DFT results

| Formula | Method | Remark | n (λ = 633 nm) |
|---|---|---|---|
| amorphous C60H40 at 2.467 g/cm³ | r2SCAN with HSE06's shift | a learned potential made the glass; this method failed a lab check: refractive index | 2.896 |
| amorphous O₇Si₉₃ (2.305 g/cc) | r2SCAN with HSE06's shift | a learned potential made the glass; this method failed a lab check: refractive index | 4.161 |
| amorphous Sn₀.₄₈Zn₀.₂₆Al₀.₂Ga₀.₀₆O₁.₆₁ | r2SCAN with HSE06's shift | a learned potential made the glass | 1.967 |
| amorphous C₀.₅₅Si₀.₂₅H₀.₂ (2.339 g/cc) | r2SCAN with HSE06's shift | a learned potential made the glass; this method failed a lab check: refractive index | 2.582 |
| amorphous Si₀.₇₆La₀.₂₄OxNy (N/(N+O) = 0.18) | r2SCAN with HSE06's shift | a learned potential made the glass | 1.741 |
| amorphous Zn49Si29Sn22 oxide | r2SCAN with HSE06's shift | a learned potential made the glass | 1.831 |
| amorphous Sn₀.₄₆Zn₀.₄₂In₀.₁₂O₁.₅₂ | r2SCAN with HSE06's shift | a learned potential made the glass | 2.078 |
| amorphous In₀.₇₅Zn₀.₁₃Ge₀.₁₂O₁.₄₉₅ | r2SCAN with HSE06's shift | a learned potential made the glass | 2.092 |
| amorphous In57Zn28Sn15 oxide | r2SCAN with HSE06's shift | a learned potential made the glass | 2.124 |
| amorphous In₀.₉₁Zn₀.₀₉O₁.₄₅₅ | r2SCAN with HSE06's shift | a learned potential made the glass | 2.153 |
| amorphous In₀.₅₈Sn₀.₄₂O₁.₇₁ | r2SCAN with HSE06's shift | a learned potential made the glass | 2.119 |
| amorphous Al₀.₈La₀.₂OxNy (N/(N+O) = 0.32) | r2SCAN with HSE06's shift | a learned potential made the glass | 1.918 |
| amorphous In52Sn33Ga15 oxide | r2SCAN with HSE06's shift | a learned potential made the glass | 2.092 |
| amorphous Zn₀.₄₃Ga₀.₄Sn₀.₁₇O₁.₃₇ | r2SCAN with HSE06's shift | a learned potential made the glass | 1.964 |
| amorphous Si₀.₆₄H₀.₃₆ (1.818 g/cc) | r2SCAN with HSE06's shift | a learned potential made the glass; this method failed a lab check: refractive index | 3.134 |
| amorphous In85Sn8Al7 oxide | r2SCAN with HSE06's shift | a learned potential made the glass | 2.108 |
| amorphous Si₀.₅₃B₀.₃₆La₀.₁₁OxNy (N/(N+O) = 0.48) | r2SCAN with HSE06's shift | a learned potential made the glass | 1.798 |
| amorphous Sn₀.₆₆Al₀.₂₅In₀.₀₉O₁.₈₃ | r2SCAN with HSE06's shift | a learned potential made the glass | 1.987 |
| amorphous C₀.₄₅B₀.₃₄Si₀.₂₁ (2.609 g/cc) | r2SCAN with HSE06's shift | a learned potential made the glass; this method failed a lab check: refractive index | 2.921 |
| amorphous Ga₀.₄₅Sn₀.₂₉Zn₀.₂₆O₁.₅₁₅ | r2SCAN with HSE06's shift | a learned potential made the glass | 1.995 |
| amorphous In₀.₆₃Sn₀.₂₇Zn₀.₁O₁.₅₈₅ | r2SCAN with HSE06's shift | a learned potential made the glass | 2.122 |
| amorphous Si₀.₃₇H₀.₃₄C₀.₂₉ (2.131 g/cc) | r2SCAN with HSE06's shift | a learned potential made the glass; this method failed a lab check: refractive index | 2.332 |
| amorphous Al₀.₈₂La₀.₁₈O₁.₅ | r2SCAN with HSE06's shift | a learned potential made the glass | 1.765 |
| amorphous Sn₀.₅₈In₀.₂₄Ga₀.₁₈O₁.₇₉ | r2SCAN with HSE06's shift | a learned potential made the glass | 2.057 |
| amorphous Si55H33N7B5 at 2.171 g/cm³ | r2SCAN with HSE06's shift | a learned potential made the glass; this method failed a lab check: refractive index | 3.507 |
| amorphous In₀.₅₇Ga₀.₃₂Zn₀.₁₁O₁.₄₄₅ | r2SCAN with HSE06's shift | a learned potential made the glass | 2.047 |
| amorphous In₀.₄₉Zn₀.₃₂Sn₀.₁₉O₁.₄₃₅ | r2SCAN with HSE06's shift | a learned potential made the glass | 2.117 |
| amorphous In₀.₃₇Sn₀.₂₆Zn₀.₁₉Al₀.₁₈O₁.₅₃₅ | r2SCAN with HSE06's shift | a learned potential made the glass | 2.031 |
| amorphous Sn54Ga25In21 oxide | r2SCAN with HSE06's shift | a learned potential made the glass | 2.053 |
| amorphous Sn₀.₆₅Al₀.₃In₀.₀₅O₁.₈₂₅ | r2SCAN with HSE06's shift | a learned potential made the glass | 1.969 |
| amorphous In₀.₅₃Ga₀.₃₇Zn₀.₁O₁.₄₅ | r2SCAN with HSE06's shift | a learned potential made the glass | 2.051 |
| amorphous Si₀.₈₁H₀.₀₇N₀.₀₇C₀.₀₅ (2.258 g/cc) | r2SCAN with HSE06's shift | a learned potential made the glass; this method failed a lab check: refractive index | 3.906 |